Computed values

TiSi2O6 (C2) (+2.4% uniaxial strain along [010]) was studied in rigid-ion Morse (force field), where its cell volume per atom equals 14.7 Å³ per atom.

Cl (Cmce) (+2.25% uniaxial strain along [100]) was studied in HSE06+D3, where its effective mass of electrons equals 3.52 mₑ.

Within PET-OMat-S (machine-learned potential), Ru₅CoNi₂ (No. 139) is found to have an elastic modulus C44 of 171.4 GPa, a Poisson's ratio νH in the Hill approximation of 0.280, a longitudinal sound velocity vl (polycrystalline) of 6.179 km s⁻¹, a transverse elastic wave velocity in the polycrystal of 3.414 km s⁻¹ and a θD^el of 484.6 K.

Within MGGAC, RbCoGaF6 (P312) is found to have a magnetic moment of 0.33 μB/atom.

Within PET-OMAD-S (machine-learned potential), ordered Mg₀.₂₅Zn₀.₇₅Se (No. 215) is found to have a formation energy of -0.80 eV atom⁻¹.

ScRhPtSn (No. 119) was studied in LAK, where its average electron speed at the Fermi level equals 3.591 10⁵ m/s.

Within DFT (r2SCAN), LiAgCu₄Ga₂S₈ (No. 38) (10 GPa) is found to have a longest center-to-vertex distance in the Cu coordination polyhedron of 2.199 Å and a relative change in volume ΔV/V0 of -10.27 %.

In the lab, unstrained YCuO2 (phase not stated) shows an optical gap of 3.5 eV. Within GW (G0W0 from PBE), 3R-YCuO₂ (+1.2% (101̄0) biaxial strain) is found to have a calculated bandgap energy of 3.78 eV.